Calculated properties

Crystal, Symmetry, System, Functional, Valence band maximum below the vacuum level [eV]
EuH2, Pnma, "(001) face, 13.8 Å thin film", PBEsol, 2.15